1. La3BiO7 (Cmcm): HSE computed least direct gap 2.99 eV
2. half-Heusler LiMgSb (F-43m): HSE computed least direct gap 2.47 eV, computed band gap with spin-orbit coupling 1.45 eV, density 3.49 g/cm³, energy above competing phases -82 meV/atom